Pb deposited on SiGe(100) / r²SCAN with HSE06 band edges / Schottky barrier to the conduction band: 0.867 eV / Schottky barrier to the valence band: 0.168 eV
Fm-3m Al(111) on Fddd Ag2SeO4(001) / r²SCAN+rVV10 with HSE06 band edges (remark: this method failed a lab check: a barrier's change between two metals on one substrate) / Schottky barrier to the conduction band: 0.658 eV / Schottky barrier to the valence band: 1.38 eV
Pm-3m PdCu3(110) on Fm-3m Na2Te(110), fit 2 / r²SCAN+rVV10 with HSE06 band edges (remark: this method failed a lab check: a barrier's change between two metals on one substrate) / Schottky barrier to the conduction band: 1.08 eV / Schottky barrier to the valence band: 1.64 eV
cubic ZrC(100) contact on cubic ZnS(100) / r²SCAN+rVV10 with HSE06 band edges (remark: this method failed a lab check: a barrier's change between two metals on one substrate) / Schottky barrier to the conduction band: 2.08 eV / Schottky barrier to the valence band: 1.33 eV